DFT results

compound; symmetry; case; method; remark; result
ordered Ga0.5Al0.5N; Pmn21, orthorhombic; +2.4% [100] uniaxial strain; GGA-PBE; -; volume 11.3 Å^3/atom
Tl2Ti2V2O11; C2/m, monoclinic; -; PBE+U; -; magnetic moment 0.10 Bohr magnetons per atom
Cu2Al3; R-3m, rhombohedral; -; LAK; doubtful: it includes the strain energy of another functional's geometry; E_form -0.09 eV atom⁻¹
W2S3Se; -; sheet, +0.5% uniaxial strain along a shortest lattice vector; PBE0@PBE; doubtful; ionisation energy 5.93 eV
ordered InSb0.75P0.25; P-43m, cubic; -; GGA-PBE; -; "calculated density 5.260 g cm⁻³; average nearest-neighbor distance 2.727 Å; length of lattice vector a 6.464 Å; average distance from the P site to its 4 nearest neighbors 2.652 Å"
zinc-blende gallium(III) arsenide; F-43m, cubic; +2% (110) biaxial strain, out-of-plane dimension fixed; GGA-PBEsol; -; "total energy per atom referenced to zero strain 8.753 meV/atom; mean in-plane normal stress in the tension-positive convention 3.117 GPa"
Bi2VSbO8; I-4, tetragonal; -; PET-OMAD-S (machine-learned potential); -; lowest ω_opt(Γ) (< 0 if imaginary) 61.99 cm⁻¹
SnGeSe2; P4mm; -; LDA; -; calculated band gap 0.15 eV
Sn2AsI; R-3m; at 6 GPa; PET-OMat-S (machine-learned potential); -; volume 27.8 Å^3/atom
TaSi4C5; R3m, rhombohedral; -; PET-OMat-S (machine-learned potential); -; lowest ω_opt(Γ) (< 0 if imaginary) 78.41 cm⁻¹
Ba2ZrNbO6; P4/mmm, tetragonal; -; GGA-PBE; -; volume 14.6 Å^3/atom
TiNiSi4; P4/mmm, tetragonal; -; GGA-PBE; doubtful: it includes the strain energy of another functional's geometry; E_form -0.34 eV atom⁻¹